Calculated properties

Q: What does r2SCAN meta-GGA give for the Ca-Cu-Ga compound Ca₂Cu₃Ga₄ (space group Fmmm)?
A: The imaginary part of the dielectric constant due to interband transitions at 0.5 eV is 61, the imaginary part of the dielectric constant due to interband transitions at 0.75 eV is 55, the imaginary part of the dielectric constant due to interband transitions at 1 eV is 52, the imaginary part of the dielectric constant due to interband transitions at 1.25 eV is 48, the imaginary part of the dielectric constant due to interband transitions at 1.5 eV is 30 and the imaginary part of the dielectric constant due to interband transitions at 2 eV is 16.

Task: estimate the r2SCAN meta-GGA result for the V-W-Mo compound V₅WMo₂ (space group Pbam).
Answer: imaginary part of the dielectric constant due to interband transitions at 0.5 eV 108, imaginary part of the dielectric constant due to interband transitions at 0.75 eV 84, imaginary part of the dielectric constant due to interband transitions at 1 eV 69, imaginary part of the dielectric constant due to interband transitions at 1.25 eV 52, imaginary part of the dielectric constant due to interband transitions at 1.5 eV 42 and imaginary part of the dielectric constant due to interband transitions at 2 eV 31

Q: What does r2SCAN meta-GGA give for NbV2C2 (space group R-3m)?
A: The imaginary part of the dielectric constant due to interband transitions at 0.5 eV is 57, the imaginary part of the dielectric constant due to interband transitions at 0.75 eV is 34, the imaginary part of the dielectric constant due to interband transitions at 1 eV is 28, the imaginary part of the dielectric constant due to interband transitions at 1.25 eV is 32, the imaginary part of the dielectric constant due to interband transitions at 1.5 eV is 28 and the imaginary part of the dielectric constant due to interband transitions at 2 eV is 24.

Task: estimate the r2SCAN meta-GGA result for RhAuGe2 (space group R-3m).
Answer: imaginary part of the dielectric constant due to interband transitions at 3 eV 21 and imaginary part of the dielectric constant due to interband transitions at 5 eV 12

Q: What does r2SCAN meta-GGA give for Sr3Pd8Au (space group R-3m)?
A: The imaginary part of the dielectric constant due to interband transitions at 0.5 eV is 30, the imaginary part of the dielectric constant due to interband transitions at 0.75 eV is 36, the imaginary part of the dielectric constant due to interband transitions at 1 eV is 38, the imaginary part of the dielectric constant due to interband transitions at 1.25 eV is 36, the imaginary part of the dielectric constant due to interband transitions at 1.5 eV is 25 and the imaginary part of the dielectric constant due to interband transitions at 2 eV is 19.

Q: What does r2SCAN meta-GGA give for the Mg-Ni-Al compound MgNiAl₅ (space group P4/mmm)?
A: The imaginary part of the dielectric constant due to interband transitions at 3 eV is 16 and the imaginary part of the dielectric constant due to interband transitions at 5 eV is 4.4.

Task: estimate the r2SCAN meta-GGA result for LaYAu (space group P4/nmm).
Answer: imaginary part of the dielectric constant due to interband transitions at 3 eV 9.6 and imaginary part of the dielectric constant due to interband transitions at 5 eV 6.6

Q: What does r2SCAN meta-GGA give for ScIr₄B (scandium iridium boride) (space group P6/mmm)?
A: The imaginary part of the dielectric constant due to interband transitions at 3 eV is 20 and the imaginary part of the dielectric constant due to interband transitions at 5 eV is 6.8.

Task: estimate the r2SCAN meta-GGA result for SrCu6Sn6 (space group Immm).
Answer: imaginary part of the dielectric constant due to interband transitions at 0.5 eV 142, imaginary part of the dielectric constant due to interband transitions at 0.75 eV 76, imaginary part of the dielectric constant due to interband transitions at 1 eV 49, imaginary part of the dielectric constant due to interband transitions at 1.25 eV 46, imaginary part of the dielectric constant due to interband transitions at 1.5 eV 37 and imaginary part of the dielectric constant due to interband transitions at 2 eV 27

Q: What does r2SCAN meta-GGA give for Sc₂C (scandium carbide) (space group P6₃/mmc)?
A: The imaginary part of the dielectric constant due to interband transitions at 0.5 eV is 18, the imaginary part of the dielectric constant due to interband transitions at 0.75 eV is 14, the imaginary part of the dielectric constant due to interband transitions at 1 eV is 13, the imaginary part of the dielectric constant due to interband transitions at 1.25 eV is 5.8, the imaginary part of the dielectric constant due to interband transitions at 1.5 eV is 8.0 and the imaginary part of the dielectric constant due to interband transitions at 2 eV is 11.

Task: estimate the r2SCAN meta-GGA result for BaSrAgGe (barium strontium silver germanide) (space group F-43m).
Answer: imaginary part of the dielectric constant due to interband transitions at 0.5 eV 17, imaginary part of the dielectric constant due to interband transitions at 0.75 eV 6.3, imaginary part of the dielectric constant due to interband transitions at 1 eV 7.1, imaginary part of the dielectric constant due to interband transitions at 1.25 eV 8.1, imaginary part of the dielectric constant due to interband transitions at 1.5 eV 12 and imaginary part of the dielectric constant due to interband transitions at 2 eV 12

Task: estimate the r2SCAN meta-GGA result for Sc₃AlN₂ (scandium aluminum nitride) (space group P6₃/mmc).
Answer: imaginary part of the dielectric constant due to interband transitions at 0.5 eV 15, imaginary part of the dielectric constant due to interband transitions at 0.75 eV 25, imaginary part of the dielectric constant due to interband transitions at 1 eV 13, imaginary part of the dielectric constant due to interband transitions at 1.25 eV 13, imaginary part of the dielectric constant due to interband transitions at 1.5 eV 14 and imaginary part of the dielectric constant due to interband transitions at 2 eV 14

Q: What does r2SCAN meta-GGA give for TiCo2Zn (space group P4/mmm)?
A: The imaginary part of the dielectric constant due to interband transitions at 0.5 eV is 12, the imaginary part of the dielectric constant due to interband transitions at 0.75 eV is 6.3, the imaginary part of the dielectric constant due to interband transitions at 1 eV is 7.9, the imaginary part of the dielectric constant due to interband transitions at 1.25 eV is 22, the imaginary part of the dielectric constant due to interband transitions at 1.5 eV is 30 and the imaginary part of the dielectric constant due to interband transitions at 2 eV is 30.

Task: estimate the r2SCAN meta-GGA result for the Mg-Pt-In compound Mg₁₂PtIn₃ (space group P4/mmm).
Answer: imaginary part of the dielectric constant due to interband transitions at 0.5 eV 111, imaginary part of the dielectric constant due to interband transitions at 0.75 eV 63, imaginary part of the dielectric constant due to interband transitions at 1 eV 54, imaginary part of the dielectric constant due to interband transitions at 1.25 eV 42, imaginary part of the dielectric constant due to interband transitions at 1.5 eV 35 and imaginary part of the dielectric constant due to interband transitions at 2 eV 13

Q: What does r2SCAN meta-GGA give for the Hf-Cu compound HfCu₃ (space group Pmmn)?
A: The imaginary part of the dielectric constant due to interband transitions at 0.5 eV is 57, the imaginary part of the dielectric constant due to interband transitions at 0.75 eV is 40, the imaginary part of the dielectric constant due to interband transitions at 1 eV is 28, the imaginary part of the dielectric constant due to interband transitions at 1.25 eV is 23, the imaginary part of the dielectric constant due to interband transitions at 1.5 eV is 19 and the imaginary part of the dielectric constant due to interband transitions at 2 eV is 15.

Task: estimate the r2SCAN meta-GGA result for Sr2Au6ZnAl (space group C2/m).
Answer: imaginary part of the dielectric constant due to interband transitions at 3 eV 5.3 and imaginary part of the dielectric constant due to interband transitions at 5 eV 4.3